Computed values

formula & functional & remark & formation energy (against Al(s), HCl(g) and H2(g)) [eV] \\
\hline
AlCl2 on Al-terminated Al3Ti(110) & optB88-vdW//rev-vdW-DF2 & the same calculation in rev-vdW-DF2 missed its lab check & -3.62 \\